Computed values

h-boron nitride (space group P63/mmc), vanadium dopant on a B site | HSE06 | distance from the V atom to its nearest neighbour, N (charge -1) 1.92 Å | displacement of the V atom from the lattice site (charge -1) 1.20 Å
Al7BN8 (space group Cm), vanadium (V, which isn't a vacancy) on Al's site, an ordered alloy, on the 4b site with 4 N neighbours at a mean 1.90 Å | DD-RSH-CAM | distance from the V atom to its nearest neighbour, N (charge -1) 2.04 Å | displacement of the V atom from the lattice site (charge -1) 0.18 Å | distance from the V atom to its nearest neighbour, N (charge -2) 2.03 Å | displacement of the V atom from the lattice site (charge -2) 0.28 Å | distance from the V atom to its nearest neighbour, N (charge -3) 2.10 Å | displacement of the V atom from the lattice site (charge -3) 0.33 Å